## orthorhombic CsHO (Cmc21, no. 36)
r2SCAN results
static dielectric constant ε_0: 11.7

## Mg3V2O8 (Cmce), +0.5% biaxial strain in the (100) plane
PBEsol results
static dielectric constant ε_0: 9.5
expt.: unstrained Mg3V2O8 (orthorhombic, Cmce): static permittivity 9.1 (ceramic, at microwave frequency)

## cubic strontium calcium oxide (SrCa3O4) (Pm-3m, no. 221), ε_biax = +2% in the (001) plane
PBEsol+D3(BJ) results
static dielectric constant ε_0: 23.6

## double perovskite barium magnesium tungstate
PBEsol results
static dielectric constant ε_0: 22.2
expt.: static permittivity 19 (complex perovskite, at microwave frequency)

## trigonal sodium thallium sulfide (NaTlS) (P3m1, no. 156)
r2SCAN results
static dielectric constant ε_0: 11.1

## LiLaTe2 (R-3m)
r2SCAN results
static dielectric constant ε_0: 22.3

## monoclinic rubidium potassium thallium bromide (RbK2TlBr4) (P2/m, no. 10), ε_biax = +1.2% in the (001) plane
r2SCAN results
static dielectric constant ε_0: 7.8

## orthorhombic lanthanum diselenide (LaSe2) (Immm, no. 71), ε_biax = +0.75% in the (010) plane
PBEsol results
remark: doubtful
static dielectric constant ε_0: 16.0

## hexagonal gallium sesquisulfide (P61, no. 169), ε_biax = +2% in the (0001) plane
PBEsol results
static dielectric constant ε_0: 10.3
expt.: unstrained Ga2S3 (γ, F-43m): static permittivity 7.5 (298 K, infrared reflectivity)

## rhombohedral cesium actinium telluride (CsAcTe2) (R-3m, no. 166)
r2SCAN results
static dielectric constant ε_0: 10.8

## rhombohedral SbAsN6 (R3, no. 146), +0.5% [11-20] uniaxial strain
r2SCAN results
remark: doubtful
static dielectric constant ε_0: 13.2

## tetragonal LaBi2O4Br (P4/mmm, no. 123), -0.8% [100] uniaxial strain
PBEsol results
static dielectric constant ε_0: 30.6